First-principles data

Compound, Space group, Theory, Remark, Result
Zr3Pd4Bi2Sb2, No. 121, DFT (r2SCAN), signs depend on the cell's orientation, piezoelectric strain coefficient (d14) 0.8 pC/N; piezoelectric strain coefficient (d36) 0.2 pC/N
CsGdSiS4, No. 19, r2SCAN+rVV10 and HSE06, signs depend on the cell's orientation, piezoelectric strain coefficient (d14) 0.0 pC/N; piezoelectric strain coefficient (d25) 2.6 pC/N; piezoelectric strain coefficient (d36) -2.2 pC/N